Calculated properties

* Au5Sn (R32), Fe substituting for Sn, 1 in 4: SevenNet-0 (machine-learned potential) substitutional energy 1.04 eV
* In3GaAl2Sb6 (indium gallium aluminum antimonide) (P2, monoclinic), Hg-on-In substitution (site 1 of 2), 1/6 substitution: LDA (remark: doubtful: it includes the strain energy of another functional's geometry) substitutional energy 0.69 eV